Compound  Space group  Case  Method  Remark  Substitution energy [eV]
VNi14Ga  P4/mmm, #123  point defect Ag_Ni (site 1 of 5), 1/28 substitution  DFT-PBEsol  -  0.89
NpOSe  P4/nmm, #129  point defect Sb_Se, 1/8 substitution  MACE-MPA-0 (machine-learned potential)  -  1.70
ilmenite-type CuVO3  R-3, #148  point defect Pb_V, 1/8 substitution  DFT-r2SCAN  -  6.42
rock-salt HfC  -  point defect Ru_Hf, 1/16 substitution  DFT-r2SCAN  -  4.48
fluorite-type AuAl2  -  point defect Cd_Au, 1/8 substitution  PET-OMat-S (machine-learned potential)  -  1.97
LiAgCl2  I-42d, #122  point defect S_Cl, 1/16 substitution  DFT-PBEsol  -  2.10
Cs2KRhF6  Fm-3m  Rb substituting for K, 1 in 4  DFT-HSE06  doubtful: it includes the strain energy of another functional's geometry  0.28
L12 PtCu3  -  point defect Bi_Pt, 1/8 substitution  DFT-PBEsol  -  1.35